Calculations on Sr2AlBiO6 [Fm-3m, cubic] with DFT-LDA (remark: doubtful: it includes the strain energy of another functional's geometry) yield a ΔEf of -2.72 eV per atom.

In experiments on MoSi2 (I4/mmm), the formation enthalpy is -131.4 kJ/mol (298 K). With DFT (PBE), we obtain for molybdenum disilicide [Fm-3m, cubic] a ΔEf of 0.35 eV per atom.